Calculated properties

Crystal, Symmetry, Case, Functional, Remark, Result
reaction SiH2I2* → SiHI2* + H* on Si-terminated IrSi(011) (axes b < a < c) precovered with 4.4 PF3 per nm², -, 1.57 nm² cell, RPBE//rev-vdW-DF2, "an adsorbed state may be short-lived; the barrier may be too low, as DFT didn't follow the whole path", ETS − E(separately adsorbed products) 1.04 eV
otherwise H-passivated 4H-SiC(0001) surface with bilayer-high steps, -, "reaction CH3Cl(g) → CH3* + Cl* (dissociative adsorption) at two neighbouring atoms of a step's edge (bare C and bare C), 2.62 nm² cell", r2SCAN+rVV10, not checked against measurements, E_ads of the unreacted molecule (negative = bound) -0.26 eV; E_rxn (product vs. separated reactants) -2.64 eV
2H-aluminum nitride, -, "defect pair of a Si dopant on an Al site and a Ge dopant on an Al site, charge +1, spin 1/2, about Cs symmetry, nucleus: Al with 4 N at 1.88 to 1.90 Å, 6.21 Å from the atom with the most spin, mean of 2 alike", HSE, this charge is never the stable one, quadrupole coupling constant CQ(²⁷Al) 1.87 MHz; η 0.14; net unpaired spin inside the atomic Voronoi polyhedron 0.002 electrons; site-projected net spin of s character (PAW sphere) 0.001 electrons
BiSbTe3, "P2/m, no. 10", "Ta dopant on a Sb site, an ordered alloy", r2SCAN+rVV10 with HSE06 band edges, a further charge may be stable; this method missed its lab check, highest thermodynamically stable charge state 2 e; lowest stable net charge 0.00 e
near-interface V_Se in a-Al2O3/1L WSe2, -, "1.5 Å into the monolayer WSe2 from interface 2, at a site bonded to 3 W, Fermi level at the VBM of monolayer WSe2, against trigonal Se", r2SCAN+rVV10, one site in one model; not converged with the cell's size; not checked against measurements, formation energy of the defect with charge q = -2 5.64 eV
Mg substituting for Si at the coincidence interface of Si-terminated CoSi2(111) with Ta-terminated WC-type TaN(0001), -, "one solute atom per 0.86 nm², matched at 7:12 surface cells, rotated by 10.9°, TaN strained by -2.2% and -2.2%", r²SCAN, "this method missed its lab check; an idealized interface, with no sites tried inside the TaN; the conductor would break within itself first", "Rice-Wang change in work of separation per solute atom, solute on the CoSi2 fracture surface (negative if embrittling) -0.21 eV; areal change in work of separation caused by the solute (negative if embrittling), solute on the CoSi2 fracture surface -0.04 J/m²"
O dangling bond (backed by one Al) with added H near the interface of amorphous Al2O3 on monolayer MoS2, -, 0.3 Å into the amorphous Al2O3 from interface 2, r2SCAN+rVV10, one site in one model; includes a wider rearrangement of the stack; a lower structure may be missing; not checked against measurements, "passivation reaction energy (exothermic negative), exchanging atoms with H2 gas molecules, Fermi level at mid-gap of monolayer MoS2 -2.00 eV"
monoclinic hafnium oxide, -, "defect pair of a Zr dopant on a Hf site and a Nb dopant on a Hf site, charge +1", r²SCAN, such values missed their lab check, "oxygen 1s initial-state core-level shift (CLS) in binding energy with respect to the pristine crystal, for the one atom with the lower value among 2 inequivalent types 3.0 Å from the center of the defect 0.27 eV; O 1s BE shift vs. defect-free bulk in the initial-state approximation (single atom 3.0 Å from the defect centre, higher-valued of 2 environments at this distance) 0.71 eV; initial-state chemical shift of the oxygen 1s binding energy for one atom 3.1 Å from the centre of the defect, referenced to the perfect lattice 0.22 eV; initial-state chemical shift of the oxygen 1s binding energy for one atom 3.2 Å from the centre of the defect, referenced to the perfect lattice 0.53 eV; initial-state chemical shift of the oxygen 1s binding energy for one atom 3.7 Å from the centre of the defect, referenced to the perfect lattice 0.23 eV; initial-state chemical shift of the oxygen 1s binding energy for one atom 3.9 Å from the centre of the defect, referenced to the perfect lattice 0.23 eV"